Relaxed structures from a DFT study of HCOOH adsorbed on bare InP(110)

They can include metastable forms and reference structures, such as a clean host or a free molecule. Learned potentials proposed many of the starting structures, and made any amorphous part.

A slab (CH2In30O2P30), relaxed in r2SCAN+rVV10 with the first 24 atoms held:
65
Lattice="12.4857 0 0 0 11.7716 0 0 0 26" pbc="T T F"
P 2.082 1.655 5
P 6.243 1.657 5.001
P 10.404 1.655 5
P 2.081 7.543 5.002
P 6.243 7.545 5.001
P 10.405 7.543 5.002
In 0 0.414 5.651
In 4.163 0.413 5.651
In 8.323 0.413 5.651
In 0 6.3 5.651
In 4.162 6.301 5.651
In 8.323 6.301 5.651
In 2.083 2.927 7.23
In 6.243 2.928 7.231
In 10.403 2.927 7.23
In 2.08 8.813 7.234
In 6.243 8.815 7.232
In 10.406 8.813 7.234
P 0 4.403 7.308
P 4.162 4.407 7.311
P 8.323 4.407 7.311
P 0 10.293 7.313
P 4.161 10.292 7.313
P 8.325 10.292 7.313
In 0.003 0.01 9.392
In 4.159 0.012 9.388
In 8.328 0.017 9.384
P 2.08 1.512 9.393
P 6.243 1.508 9.393
P 10.409 1.512 9.392
In 0.003 5.888 9.391
In 4.16 5.902 9.386
In 8.32 5.894 9.394
P 2.077 7.394 9.39
P 6.244 7.397 9.389
P 10.407 7.386 9.388
P 4.156 4.432 11.45
P 8.329 10.279 11.445
In 2.095 2.941 11.546
In 10.405 2.935 11.546
In 6.223 2.954 11.531
P 0.002 4.408 11.48
P 8.321 4.41 11.485
In 10.416 8.81 11.539
P 0.012 10.287 11.466
P 4.157 10.276 11.456
In 2.085 8.784 11.567
In 6.242 8.802 11.555
In 0.005 0.409 13.12
In 4.11 0.381 13.119
In 8.377 0.377 13.112
In 0.009 6.305 13.144
In 8.323 6.323 13.132
In 4.161 6.201 13.264
P 6.246 1.567 13.707
P 2.074 1.665 13.786
P 10.414 1.658 13.784
P 2.085 7.537 13.798
P 6.243 7.556 13.774
P 10.411 7.551 13.777
O 4.525 4.582 14.85
H 6.083 2.921 15.379
C 5.284 4.592 15.813
O 6.095 3.625 16.113
H 5.345 5.431 16.515

A slab (CH2In30O2P30), relaxed in r2SCAN+rVV10 with the first 24 atoms held:
65
Lattice="12.4857 0 0 0 11.7716 0 0 0 26" pbc="T T F"
P 2.082 1.655 5
P 6.243 1.657 5.001
P 10.404 1.655 5
P 2.081 7.543 5.002
P 6.243 7.545 5.001
P 10.405 7.543 5.002
In 0 0.414 5.651
In 4.163 0.413 5.651
In 8.323 0.413 5.651
In 0 6.3 5.651
In 4.162 6.301 5.651
In 8.323 6.301 5.651
In 2.083 2.927 7.23
In 6.243 2.928 7.231
In 10.403 2.927 7.23
In 2.08 8.813 7.234
In 6.243 8.815 7.232
In 10.406 8.813 7.234
P 0 4.403 7.308
P 4.162 4.407 7.311
P 8.323 4.407 7.311
P 0 10.293 7.313
P 4.161 10.292 7.313
P 8.325 10.292 7.313
In 0.004 0.009 9.395
In 4.165 0.018 9.386
In 8.322 0.006 9.394
P 2.081 1.512 9.389
P 6.247 1.51 9.389
P 10.404 1.503 9.387
In 4.166 5.897 9.387
In 8.321 5.894 9.391
In 12.483 5.899 9.381
P 2.081 7.392 9.395
P 6.245 7.396 9.393
P 10.402 7.395 9.393
P 12.484 4.393 11.446
P 4.17 10.317 11.448
In 10.396 2.925 11.54
P 4.168 4.39 11.456
P 8.313 4.4 11.466
In 2.103 8.841 11.531
In 6.231 8.826 11.546
In 10.406 8.82 11.546
P 0.004 10.296 11.484
P 8.323 10.294 11.48
In 2.084 2.915 11.557
In 6.24 2.898 11.567
In 0.003 0.436 13.133
In 8.317 0.418 13.145
In 4.215 6.267 13.117
In 8.321 6.295 13.12
In 12.434 6.262 13.113
In 4.166 0.313 13.265
P 2.08 7.454 13.708
P 2.084 1.666 13.776
P 6.241 1.651 13.797
P 10.402 1.665 13.777
P 6.251 7.55 13.786
P 10.398 7.544 13.784
O 3.823 10.458 14.845
H 2.286 8.785 15.395
C 3.106 10.442 15.84
O 2.304 9.47 16.147
H 3.079 11.261 16.569

A slab (CH2In30O2P30), relaxed in r2SCAN+rVV10 with the first 24 atoms held:
65
Lattice="12.4857 0 0 0 11.7716 0 0 0 26" pbc="T T F"
P 2.082 1.655 5
P 6.243 1.657 5.001
P 10.404 1.655 5
P 2.081 7.543 5.002
P 6.243 7.545 5.001
P 10.405 7.543 5.002
In 0 0.414 5.651
In 4.163 0.413 5.651
In 8.323 0.413 5.651
In 0 6.3 5.651
In 4.162 6.301 5.651
In 8.323 6.301 5.651
In 2.083 2.927 7.23
In 6.243 2.928 7.231
In 10.403 2.927 7.23
In 2.08 8.813 7.234
In 6.243 8.815 7.232
In 10.406 8.813 7.234
P 0 4.403 7.308
P 4.162 4.407 7.311
P 8.323 4.407 7.311
P 0 10.293 7.313
P 4.161 10.292 7.313
P 8.325 10.292 7.313
In 0.003 0.009 9.393
In 4.16 0.014 9.385
In 8.326 0.019 9.384
P 2.08 1.51 9.391
P 6.243 1.513 9.399
P 10.409 1.512 9.392
In 0.002 5.888 9.39
In 4.162 5.903 9.385
In 8.322 5.892 9.395
P 2.076 7.392 9.39
P 6.246 7.395 9.386
P 10.407 7.388 9.389
P 4.155 10.267 11.445
P 8.327 10.282 11.445
In 2.099 2.945 11.537
In 10.403 2.936 11.546
In 6.223 2.959 11.542
P 0.003 4.406 11.479
P 4.159 4.439 11.454
P 8.321 4.413 11.488
In 10.414 8.812 11.542
P 0.013 10.287 11.469
In 2.082 8.777 11.57
In 6.243 8.799 11.552
In 0.008 0.412 13.121
In 4.134 0.369 13.103
In 8.378 0.373 13.119
In 0.003 6.305 13.14
In 8.311 6.324 13.14
In 4.174 6.21 13.273
P 6.252 1.573 13.72
P 2.091 1.656 13.771
P 10.417 1.659 13.785
P 2.082 7.53 13.803
P 10.407 7.55 13.777
P 6.243 7.571 13.777
O 4.537 4.579 14.829
H 5.403 2.549 15.526
C 4.188 3.963 15.827
O 4.747 2.859 16.225
H 3.38 4.294 16.487

A slab (CH2In30O2P30), relaxed in r2SCAN+rVV10 with the first 24 atoms held:
65
Lattice="12.4857 0 0 0 11.7716 0 0 0 26" pbc="T T F"
P 2.082 1.655 5
P 6.243 1.657 5.001
P 10.404 1.655 5
P 2.081 7.543 5.002
P 6.243 7.545 5.001
P 10.405 7.543 5.002
In 0 0.414 5.651
In 4.163 0.413 5.651
In 8.323 0.413 5.651
In 0 6.3 5.651
In 4.162 6.301 5.651
In 8.323 6.301 5.651
In 2.083 2.927 7.23
In 6.243 2.928 7.231
In 10.403 2.927 7.23
In 2.08 8.813 7.234
In 6.243 8.815 7.232
In 10.406 8.813 7.234
P 0 4.403 7.308
P 4.162 4.407 7.311
P 8.323 4.407 7.311
P 0 10.293 7.313
P 4.161 10.292 7.313
P 8.325 10.292 7.313
In 0.004 0.013 9.388
In 4.159 0.009 9.392
In 8.32 0.017 9.384
P 2.083 1.511 9.393
P 6.239 1.512 9.392
P 10.405 1.508 9.393
In 0.002 5.898 9.384
In 4.159 5.891 9.394
In 8.327 5.894 9.394
P 2.083 7.394 9.39
P 6.242 7.388 9.387
P 10.405 7.394 9.389
P 8.32 10.279 11.444
In 2.069 2.94 11.546
In 6.243 2.935 11.546
In 10.426 2.953 11.53
P 0.007 4.431 11.451
P 4.161 4.409 11.481
P 8.328 4.41 11.484
In 6.233 8.81 11.539
P 0.005 10.277 11.457
P 4.151 10.285 11.465
In 2.077 8.783 11.567
In 10.407 8.802 11.554
In 0.053 0.382 13.12
In 4.159 0.407 13.12
In 8.271 0.376 13.111
In 4.154 6.305 13.146
In 8.326 6.321 13.134
In 0.004 6.2 13.266
P 10.402 1.567 13.707
P 2.09 1.664 13.787
P 6.235 1.657 13.783
P 2.079 7.538 13.799
P 6.239 7.551 13.777
P 10.406 7.555 13.773
O 12.114 4.59 14.859
H 10.534 2.94 15.363
C 11.323 4.616 15.796
O 10.498 3.657 16.084
H 11.24 5.466 16.484
